| crystal | system | functional | remark | result |
|---|---|---|---|---|
| N-adsorbed Nb(110) (θ = 1.1 N/nm², initially adsorbate-free surface) | 0.92 nm² surface cell | r2SCAN+rVV10 | - | mean Bader charge before the modification (surface Nb bonded to 1 N of the added atoms) -0.06 e; mean Bader charge after the modification (surface Nb bonded to 1 N of the added atoms) 0.35 e; mean length of the intact back bonds to Nb before the modification (surface Nb bonded to 1 N of the added atoms) 2.829 Å; mean length of the intact back bonds to Nb after the modification (surface Nb bonded to 1 N of the added atoms) 2.886 Å |
| initially bare diamond(100), with symmetric dimers (2×1), after adsorbing 7.9 O per nm² | 1.01 nm² cell | r2SCAN+rVV10 | a rebuilt layer, which a real surface needn't reach; r2SCAN+rVV10's magnetism here may be an artefact | mean Bader charge before the modification (lifted surface C bonded to 2 O of the added atoms) -0.04 e; mean Bader charge after the modification (lifted surface C bonded to 2 O of the added atoms) 1.67 e |
| amorphous Si₂N₂O slab with 1.7 NH₂, 3.4 OH and 3.4 NH per square nanometre, after adsorbing 0.8 HF per square nanometre | 1.18 nm² surface cell | r2SCAN+rVV10 | a rebuilt layer, which a real surface needn't reach; one patch of a glass that a learned potential made; the starting surface has a lower form | mean Bader charge before the modification (surface Si bonded to 1 F of the added atoms) 3.25 e; mean Bader charge after the modification (surface Si bonded to 1 F of the added atoms) 3.29 e; mean length of the intact back bonds to N, O before the modification (surface Si bonded to 1 F of the added atoms) 1.700 Å; mean length of the intact back bonds to N, O after the modification (surface Si bonded to 1 F of the added atoms) 1.689 Å |
| SrTiO₃(001) (tetragonal, SrO-terminated), bare before adsorption of 0.8 HF per nm² | 1.21 nm² surface cell | r2SCAN+rVV10 | - | mean Bader charge before the modification (surface Sr bonded to 1 F of the added atoms) 1.61 e; mean Bader charge after the modification (surface Sr bonded to 1 F of the added atoms) 1.64 e; mean length of the intact back bonds to O before the modification (surface Sr bonded to 1 F of the added atoms) 2.680 Å; mean length of the intact back bonds to O after the modification (surface Sr bonded to 1 F of the added atoms) 2.778 Å |
| 4H-SiC(0001) terminated by one H per top-layer Si atom, after adsorption of 6.1 HF nm⁻² | 0.98 nm² surface cell | r2SCAN+rVV10 | a rebuilt layer, which a real surface needn't reach; on the hexagonally stacked one of this polytype's two terraces | mean Bader charge before the modification (surface Si bonded to 1 F of the added atoms) 2.87 e; mean Bader charge after the modification (surface Si bonded to 1 F of the added atoms) 3.06 e; mean length of the intact back bonds to C before the modification (surface Si bonded to 1 F of the added atoms) 1.879 Å; mean length of the intact back bonds to C after the modification (surface Si bonded to 1 F of the added atoms) 1.854 Å |
| Br-covered (15.3 per nm²) rearranged C54-TiSi₂(001), starting from the bare surface | 1.57 nm² surface cell | r2SCAN+rVV10 | a lower structure may exist; a rebuilt layer, which a real surface needn't reach; r2SCAN+rVV10's magnetism here may be an artefact | mean Bader charge before the modification (surface Ti bonded to 1 Br of the added atoms) 1.26 e; mean Bader charge after the modification (surface Ti bonded to 1 Br of the added atoms) 1.33 e; mean length of the intact back bonds to Si, Ti before the modification (surface Ti bonded to 1 Br of the added atoms) 2.694 Å; mean length of the intact back bonds to Si, Ti after the modification (surface Ti bonded to 1 Br of the added atoms) 2.719 Å |
| F-adsorbed Rh(111) (θ = 1.3 F/nm², initially adsorbate-free surface) | 0.75 nm² surface cell | r2SCAN+rVV10 | its electronic state is in doubt; r2SCAN+rVV10's magnetism here may be an artefact | mean Bader charge before the modification (surface Rh bonded to 1 F of the added atoms) -0.05 e; mean Bader charge after the modification (surface Rh bonded to 1 F of the added atoms) 0.13 e; mean length of the intact back bonds to Rh before the modification (surface Rh bonded to 1 F of the added atoms) 2.668 Å; mean length of the intact back bonds to Rh after the modification (surface Rh bonded to 1 F of the added atoms) 2.684 Å |
| AlN(10-10), with one OH on each top Al and one H on each top N, after replacing 1.1 OH per nm² by Br | 0.93 nm² cell | r2SCAN+rVV10 | the starting surface has a lower form | mean Bader charge before the modification (surface Al bonded to 1 Br of the added atoms) 2.52 e; mean Bader charge after the modification (surface Al bonded to 1 Br of the added atoms) 2.48 e; mean length of the intact back bonds to N before the modification (surface Al bonded to 1 Br of the added atoms) 1.893 Å; mean length of the intact back bonds to N after the modification (surface Al bonded to 1 Br of the added atoms) 1.882 Å |